compound & space group & system & theory & lowest zone-center optical phonon frequency (negative if imaginary) [cm-1] \\
\hline
zinc-blende ZnS & - & strained +3% in shear between [110] and [001] & WC & 285.4 \\
AlGa3N4 & P3m1, #156 & uniaxial [11-20] strain of -1.5% & DFT-PBEsol & 104.7 \\
Ga2SeS & R3m, #160 & - & MACE-MPA-0+D3(BJ) (machine-learned potential) & 66.02 \\
NaSb & P4/mmm, #123 & at the lattice parameters of NaBi & DFT-PBE & 87.60 \\
B3 aluminium phosphide & - & uniaxial [110] strain of -3% & DFT (LDA) & 447.3 \\
TiSiC2 & P63mc & +3% biaxial strain in the (0001) plane, other dimensions held & DFT-PBEsol & 95.84 \\
TaWAl6 & P4/mmm, #123 & - & EAM (force field) & 66.66 \\
SrCaNCl & R3m, #160 & - & DFT-PBEsol & 115.9 \\
Ga2AlBN4 & Pm, #6 & - & MACE-MPA-0 (machine-learned potential) & -247.5 \\
ZnSiN2 (zinc silicon nitride) & P3m1, #156 & (0001) biaxial strain, ε = -1.2% & PET-OMat-S (machine-learned potential) & 156.5 \\
SbGaAs2 & Pm, #6 & - & PET-OMAD-S (machine-learned potential) & 21.61 \\
Hf2SeTe3 & Pm, #6 & - & PET-MAD-S 1.6 (machine-learned potential) & 57.47 \\
CoNiAl2 & P4/mmm & +2.4% biaxial strain in the (100) plane & DFT-PBEsol & 172.4 \\
InAlO3 & R3c & - & DFT-PBE & 140.1 \\
MgHfTa2O8 & P2 & - & DFT-PBEsol & 100.3 \\
SnGePb3 & Cm, #8 & - & MACE-MPA-0 (machine-learned potential) & 13.74 \\